Calculations on a Si₃≡C• defect near the nitrided SiO₂/4H-SiC interface on the (0001) and (000-1) faces (1.0 Å into the 4H-SiC from interface 2, the C face, (000-1), of 4H-SiC against nitrided SiO2) with HISS (remark: one site in one model; the same calculation in HSE06 failed its lab check) yield a transition level above valence band of 4H-SiC (0/-1) of 2.13 eV.
Calculations on an O vacancy near the (0001)-oriented 4H-SiC/Al₂O₃ interface (4H-SiC(0001)/a-Al₂O₃, Si face, interface 1, 5.4 Å into a-Al₂O₃, site coordinated by 3 Al) with HISS (remark: one site in one model; a metastable level in HSE06; the same calculation in HSE06 missed its lab check) yield a transition level above valence band of 4H-SiC (+1/0) of 0.27 eV.